TaW2B6 [R-3m] (-1% uniaxial strain along [11-20]) was studied in DFT (PBEsol), where its lowest zone-center optical phonon frequency (negative if imaginary) equals 108.0 cm^-1. Within rVV10, PNO2F6 [C2/m] is found to have a lowest zone-center optical phonon frequency (negative if imaginary) of 37.60 cm^-1. Ga3AlP3Sb [Amm2] (on the lattice of Ga3AlAs3Sb) was studied in DFT (r2SCAN), where its lowest zone-center optical phonon frequency (negative if imaginary) equals 64.76 cm^-1. Within DFT (PBEsol), Al2CS [P-4m2] is found to have a lowest zone-center optical phonon frequency (negative if imaginary) of 219.5 cm^-1, an orientationally averaged electronic relative permittivity ε_r,∞ of 7.019, a mean phonon thermal conductivity κ_ph at a temperature of 300 K of 77.71 W m-1 K-1, a 300 K lattice thermal conductivity (LTC) transverse to the c axis of 88.22 W m-1 K-1, a c-axis κ_lat at room temperature of 56.71 W m-1 K-1 and a directionally averaged lattice thermal conductivity at room temperature without isotope scattering of 79.39 W m-1 K-1.